Formula  Space group  System  Theory  Remark  Result
Cs2TaBiO6  Fm-3m  -  MACE-MPA-0 (machine-learned potential)  -  shear modulus (Hill average) 55.83 GPa; Young's modulus (Hill average) 120.3 GPa; elastic constant C11 111.2 GPa; elastic constant C12 15.49 GPa; elastic constant C44 61.89 GPa; Poisson's ratio (Hill average) 0.077
Al2 Hf3 Nb1  P3̄m1  -  MACE-MPA-0 (machine-learned potential)  -  bulk modulus 144 GPa
Cl2 Cs1 Hf1 I4 Rb1  Cm  -  DFT-PBEsol  -  volume 37.8 Å³ per atom
Ge5 Sn3  Cm  +2% biaxial strain in the (001) plane  DFT-r2SCAN  without LO-TO splitting  highest zone-center phonon 253 cm⁻¹